Calculated properties

| formula | symmetry | case | theory | remark | result |
|---|---|---|---|---|---|
| Os adatom on Hf(0001) | - | - | GGA-PBEsol | - | distance to the nearest Hf atom (at the easiest hop's saddle) 2.49 Å; height above the clean surface's outermost atom (at the easiest hop's saddle) 1.73 Å; magnitude of its Hirshfeld spin moment (at the easiest hop's saddle) 0.00 μB |
| bare Ir(111) | - | reaction SiMe3(NMe2) → SiMe3* + NMe2* (dissociative adsorption), 1.02 nm² cell | r2SCAN+rVV10 | a structure isn't fully relaxed | zero-point correction to the activation barrier (from the adsorbed state) -0.04 eV; zero-point correction to the transition-state energy (relative to the separated reactants) -0.06 eV; zero-point correction to the adsorption energy before reaction -0.02 eV; zero-point correction to the reaction energy (from the separated reactants to the product) -0.04 eV |
| solid Sn(C5H8NS2)(tBu)2Cl (C5H8NS2 has SMILES S=C([S-])N1CCCC1) | - | disordered molecular crystal modeled as ordered, space group P21/c, 8 formula units in the primitive cell | rev-vdW-DF2 | this method missed its lab check on differences between like compounds; this functional's sublimation energies depend on the pseudopotentials | static sublimation energy (no vibrations) 137.9 kJ/mol; sublimation enthalpy at 298 K (estimated as the static energy minus 2RT) 132.9 kJ/mol; energy to separate the crystal into unrelaxed molecules 143.3 kJ/mol; energy change of a free molecule on relaxing from its shape in the crystal -5.4 kJ/mol |
| gallium zinc oxide (amorphous, 2 Ga per 1 Zn) | - | O atom (bonded to 1 Ga and 3 Zn; 3.39 Å from the defect) at an O vacancy (charge +2; the missing O was bonded to 2 Ga and 2 Zn; nearest metals Ga at 2.1 Å, Ga at 2.3 Å, Zn at 2.4 Å, Zn at 2.7 Å and Ga at 3.6 Å) | HSE06 on r2SCAN geometries | such values missed their lab check; a learned potential made the glass; the sign means little, as η is near 1 | quadrupole coupling C_Q of ¹⁷O 2.38 MHz |
| P at the coherent interface of Cu(111) with two sheets of h-BN | - | one solute atom per 0.66 nm², matched at 1:1 surface cells, rotated by 0°, BN strained by 0.7% and 0.7% | RPBE+D4 | the same calculation in r2SCAN missed its lab check; an idealized interface, with no sites tried inside the BN | Rice-Wang change in the work of separation per solute atom (negative if embrittling) (solute on the Cu fracture surface) -0.02 eV |
| the reaction Ru(acac)2(CO)2* → Ru(acac)(CO)2* + acac* on Al-terminated RuAl(100) precovered with 1.9 CH3CH(CH2)CH3 per nm² | - | 1.61 nm² cell, acac: acetylacetonate | harmonic transition-state theory on rev-vdW-DF2 | this method missed its lab check on clean surfaces' barriers; may be too fast, as any rise to the separated fragments isn't counted | log10 of the forward rate constant in s⁻¹ (200 °C) 12.8; log10 of the forward rate constant in s⁻¹ (300 °C) 13.1; log10 of the forward rate constant in s⁻¹ (400 °C) 13.1 |
| GaAlSb2 | P-4m2 | Mo on the Al site, atomically ordered alloy | r2SCAN+rVV10 | the spin is unsure | unpaired electrons (charge +1) 2; unpaired electrons (charge -1) 0.0; local moment on the Mo atom (charge +1, in its PAW sphere) 1.88 μB |
| indium gallium oxide (amorphous, 1 In per 1 Ga) | - | Ga atom (bonded to 4 O at 1.83 to 1.88 Å) (the higher in coupling of 2 such), sample 6, generated by quenching, no defect introduced | r2SCAN meta-GGA | such values missed their lab check; a learned potential made the glass | quadrupole coupling C_Q of ⁷¹Ga 26.3 MHz; field-gradient asymmetry η 0.59 |
| cubic gallium monoarsenide | - | complex formed by B on the Ga site and Sn on the Ga site, charge +1, atom: B with 4 As at 2.16 to 2.17 Å, part of the defect | PBEsol ΔSCF on r2SCAN geometries | such values missed their lab check, which had only other elements; one k-point can split like atoms by about 0.3 eV | core-level B 1s binding-energy shift (relative to B on Ga's site at charge 0) 0.24 eV |
| m-ZrO2(001), clean surface | - | etch step SF6(g) → F (on 2 Zr) + SF5 (on 1 O and 1 Zr) (SF6 breaking its S-F bond), simulation cell with a 1.07 nm² cross-section parallel to the surface | transition-state theory on rev-vdW-DF2//r2SCAN+rVV10 | not checked against measurements; a lower path may exist; the surface is metastable, as it has a lower form | log10 of the rate of crossing the barrier in s⁻¹ (from the gas at 1 Torr, per free site, 25 °C) -7.5; log10 of the rate of crossing the barrier in s⁻¹ (from the gas at 1 Torr, per free site, 250 °C) -2.7; log10 of the rate of crossing the barrier in s⁻¹ (from the gas at 1 Torr, per free site, 600 °C) 0.1; log10 of the rate constant of crossing the barrier in s⁻¹ (from the adsorbed state, 25 °C) -0.2; log10 of the rate constant of crossing the barrier in s⁻¹ (from the adsorbed state, 250 °C) 5.8; log10 of the rate constant of crossing the barrier in s⁻¹ (from the adsorbed state, 600 °C) 9.1 |
| gas-phase silylation Co(tmeda)Cl2 + SiHCl3 → Co(SiCl3)(tmeda)Cl + HCl | - | tmeda: tetramethylethylenediamine | ωB97X-D3(BJ) | - | Co-Cl distance (reacting bond in the first reactant) 2.21 Å; Co-Cl Mayer bond order (reacting bond in the first reactant) 0.85; Hirshfeld charge on the Co in the first reactant 0.26 e; H-Si distance (reacting bond in the second reactant) 1.47 Å; H-Si Mayer bond order (reacting bond in the second reactant) 0.94 |
| gaseous Zn(dmp)2 | - | name: bis(3-dimethylaminopropyl)zinc | binary-encounter-Bethe (BEB) theory on Hartree-Fock orbitals with an ωB97M-V threshold | not checked against measurements | total electron-impact ionization cross section at 50 eV 31.1 Å²; total electron-impact ionization cross section at 70 eV 33.3 Å²; total electron-impact ionization cross section at 100 eV 32.8 Å²; total electron-impact ionization cross section at 200 eV 26.6 Å²; total electron-impact ionization cross section at 500 eV 16.0 Å²; total electron-impact ionization cross section at 1000 eV 9.83 Å² |
| the aqueous cleavage of the Si-O bond of Si(OH)3-OC2H5 (a cluster model of deposited SiO2) by HF | - | 3 further explicit waters, etchant at 1 mol/L, associative path | PBE0-D3(BJ)/SMD//B3LYP-D4 | this method missed its lab check | Gibbs energy of the reactant complex relative to the separated reactants (25 °C) 10.3 kJ/mol; Gibbs energy of the first transition state relative to the separated reactants (Si-F forms, 25 °C) 67.8 kJ/mol; Gibbs energy of the first intermediate relative to the separated reactants (adduct, 25 °C) 50.3 kJ/mol; Gibbs energy of the second intermediate relative to the separated reactants (adduct, 25 °C) 23.5 kJ/mol; Gibbs energy of the third transition state relative to the separated reactants (Si-O breaks, 25 °C) 28.3 kJ/mol; Gibbs energy of the product complex relative to the separated reactants (25 °C) -8.4 kJ/mol |
| elemental ruthenium (Ru) | P63/mmc | Mo_Ru-H_i pair, 96-site supercell, pair separation 4.51 Å, 1 common host neighbor, H coordinated by 6 Ru | r2SCAN meta-GGA | - | shortest H-Ru distance 1.91 Å |
| interstitially dissolved O in the subsurface region of Ti5Si3(0001) terminated by Si and Ti | - | least strongly bound atom of the O adlayer (10.4 nm⁻², 5 per cell), lowest-energy site at a depth of up to 2.15 Å, other adatoms remaining on the surface | rev-vdW-DF2 | - | height of O above the clean surface's top atoms -1.37 Å; distance from O to the nearest Ti 2.10 Å; distance from O to the nearest other O of the layer 2.85 Å; Bader charge of O -1.38 e |
| the Zr adatom on Si-terminated C49 ZrSi2(110) | - | top atoms shifted to the lowest form found in the cut's own cell | GGA-PBEsol | the same calculation in r2SCAN missed its lab check on pure metals' adatoms; its lowest form is Si vacancy plus Zr on Si's site plus 2 × Si adatom; a lower path may exist; this form of the face wouldn't be stable in equilibrium | saddle-point energy relative to the unreconstructed defect (across [001]) 1.92 eV |
| a Si vacancy with added 3 H near the interface of SiO2 on Si(001) (model 2) | - | 2.7 Å into the Si from interface 1 | HSE06 hybrid DFT | one site in one model; shallow levels aren't counted; includes a wider rearrangement of the stack | stable charge with the Fermi level at the VBM of Si 1 e; stable charge with the Fermi level at the CBM of Si 0.00 e |
| reaction CN* → C* + N* on Sc/Si-terminated ScSi(010) (axes c < a < b) | - | - | optB88-vdW//rev-vdW-DF2 | the same calculation in rev-vdW-DF2 missed its lab check | activation barrier from the adsorbed reactant 1.97 eV |
| MoP | P-6m2 | free-standing 1.13 nm thick (11-20) film, 7 atomic layers, with 5.6 H atoms/nm² adsorbed in an ordered layer on the top face | PBEsol on rescaled r2SCAN geometries | functionals differ widely on its moments | largest atomic magnetic moment 0.21 μB; lowest atomic magnetic moment (negative if opposed to the largest) 0.00 μB; net sum of the atomic magnetic moments (per 15-atom cell) 0.41 μB |
| BaZrO3 | Pm-3m | cleavage on the (100) plane, cubic perovskite structure, cut between atomic planes 2.10 Å apart, with Zr and O outermost on one side and Ba and O on the other | r2SCAN+rVV10 on r2SCAN geometries | not checked against measurements | peak traction (in rigid separation, estimated at r2SCAN's peak opening) 19.7 GPa |
| 2H-MoTe2 (P63/mmc) with Br on 1% of the Te sites (2.6×10²⁰ cm⁻³) | - | bulk layered crystal, periodic array of neutral dopants, at the undoped r2SCAN+rVV10 lattice, site symmetry m, no spin-orbit coupling | LAK on r2SCAN+rVV10 geometries | not checked against measurements; another form is close in energy, and other methods may prefer it | share of the conduction band edge on Br 0.3 %; spin splitting of the conduction band edge (minority minus majority) -0.002 eV |
| tantalum(III) nitride (TaN) | P-62m | lithium impurity atoms dissolved, chemical potentials bounded by the elemental phases or spontaneous vacancy formation, competing compounds not considered | optB86b-vdW on r2SCAN geometries | not checked against measurements; may not be converged with the cell's size; this route is in doubt | equilibrium activation energy of diffusion as an interstitial, from its most stable site (Ta-rich) 4.99 eV; equilibrium activation energy of diffusion as an interstitial, from its most stable site (N-rich) 7.67 eV |
| uncovered (111) face of copper | - | C atom (bonded to H and 2 C; one of 3 alike) of intact adsorbed pyridine, 1.14 nm⁻² coverage | r2SCAN ΔSCF on r2SCAN+rVV10 geometries | not checked against measurements | initial-state part of the C 1s shift (relative to C bonded to H and 2 C in gaseous pyridine, a mean over 3 such atoms, after adding the adsorbate-free surface's work function) 1.56 eV |
| [WO2Cl2(H2O)2]/[WOCl2(OH)2(H2O)]⁻ couple in aqueous solution | - | - | ωB97M-V/SMD//B3LYP-D4 with no outer waters and a literature proton hydration energy | this method missed its lab check; the method's mean absolute error on like measurements is 0.49 V | standard reduction potential vs SHE 0.17 V |